Simulation summary

## InGa₂P₃ (#156), (0001) biaxial strain, ε∥ = -2.25%, ε⊥ = 0
optB88-vdW results
electron band mass: 0.10 m_e

## HgBr (#139), +0.8% [100] uniaxial strain
r2SCAN results
electron band mass: 0.35 m_e

## cubic LaAlO3 (Pm-3m), -1% biaxial strain in the (111) plane
PBEsol results
electron band mass: 0.53 m_e

## SnMgO₂ (#11)
LAK results
electron band mass: 0.67 m_e

## Ga₂InScO₆ (#146), under biaxial strain of +0.75% in the (0001) plane
LDA results
electron band mass: 0.29 m_e

## BAlAsBi (#160)
PBEsol results
remark: doubtful: the gap is so narrow that the bands may be inverted
electron band mass: 0.04 m_e

## TaScSr₂O₆ (#123), shear strain of +3.6% between the [110] and [001] directions
PBEsol results
remark: doubtful
electron band mass: 0.44 m_e

## ZnSiN2 (R-3m)
PBE+D3(BJ) results
electron band mass: 0.43 m_e

## Hf₂BiNaO₆ (#99)
PBEsol results
electron band mass: 0.94 m_e

## 27R-SiC (#160)
PBEsol results
electron band mass: 0.39 m_e
lab value: SiC (α, P63mc): electron mass = 0.6 m_e (averaged effective mass)

## GaAlN2 (Pmc21)
r2SCAN results
electron band mass: 0.26 m_e

## HfTi3O8 (Cm), +2.4% biaxial strain in the (010) plane
GFN1-xTB (tight binding) results
remark: doubtful
electron band mass: 2.81 m_e

## ordered GeS₀.₂₅Se₀.₇₅ (#6), under biaxial strain of -0.8% in the (001) plane
rev-vdW-DF2 results
electron band mass: 0.23 m_e

## ordered Ge₀.₇₅Si₀.₂₅O₂ (#5), +2% [100] uniaxial strain
PBE results
electron band mass: 0.53 m_e

## VTaO₅ (#6), at p = 4.5 GPa
PBE results
remark: doubtful
electron band mass: 1.36 m_e

## AlGa₃PAs₃ (#38), -0.8% [010] uniaxial strain
GLLB-SC results
electron band mass: 0.08 m_e

## ZnCd₂MgS₄ (#156)
LDA results
electron band mass: 0.15 m_e

## Ba2ZrSnO6 (P4/mmm)
PBEsol results
electron band mass: 0.31 m_e

## MnI₂, two-dimensional (2D) nanosheet, uniaxial ε = -1% along the shortest lattice translation
PBE results
remark: doubtful
electron band mass: 0.91 m_e

## NaP₂BiSe₆ (#4), under biaxial strain of -0.5% in the (001) plane
PBE results
remark: doubtful
electron band mass: 1.22 m_e

## CdKCO₃F (#187)
GLLB-SC results
electron band mass: 0.50 m_e

## ilmenite KSbO₃
r2SCAN results
electron band mass: 0.45 m_e

## SnCdLi₂S₄ (#121)
PBEsol+D3 results
electron band mass: 0.24 m_e

## half-Heusler CoTiSb
r2SCAN+rVV10 results
electron band mass: 1.99 m_e